With TASK, we obtain for an O vacancy near the interface of amorphous Al2O3 on amorphous InGaZn4O7 (6.7 Å into the amorphous InGaZn4O7 from interface 2, at a site bonded to 1 Ga + 1 In + 1 Zn) (remark: one site in one model; the glass itself may hold the carrier; not converged with the cell's size; a lower structure may be missing; the same calculation in HSE06 missed its lab check) a +2/0 CTL referenced to the VBM of amorphous InGaZn4O7 of 0.81 eV.